{"formula": "FeCoNi", "sg": "Pnma", "case": "(001) slab, 3.7 Å film", "xc": "r2SCAN", "γ_surf [J/m2]": 2.25}
{"formula": "Ni3AgSn3", "sg": "Cm", "case": "(010) slab, 8.2 Å film", "xc": "r2SCAN", "DOS within ~0.2 eV of E_F [states/eV per atom]": 0.601}